First-principles data

PBEsol on r2SCAN geometries gives dissolved Ge in TiAl3 (space group I4/mmm) (chemical-potential range limited by precipitation of the pure elements or by vacancies forming spontaneously, without other compounds as competing phases) (remark: the same calculation in r2SCAN missed its lab check; this route is in doubt) an equilibrium activation energy of diffusion by Al vacancies, from its most stable site (Ti-rich) of 2.79 eV and an equilibrium activation energy of diffusion by Al vacancies, from its most stable site (Al-rich) of 3.33 eV. RPBE//rev-vdW-DF2 predicts that cyclo[CH2CH2CH2CH2CH2CH] adsorbed on Mo(110) (remark: the same calculation in rev-vdW-DF2 missed its lab check) has a formation energy (against CH4(g) and H2(g)) of 5.52 eV.